{"formula": "Ga₂InP₂As", "sg": "I4̄m2, No. 119", "xc": "evGW0@r2SCAN", "computed bandgap energy [eV]": 1.74}
{"formula": "InAgRb₂I₄", "sg": "P2/m, No. 10", "xc": "DD-r2SCANH", "computed bandgap energy [eV]": 3.94}